DFT results

## Rh₂SrF₁₁(101) surface (space group No. 140), terminated by F over F, from the bulk band edges
hybrid DFT (HSE06) results
valence band maximum below the vacuum level: 8.70 eV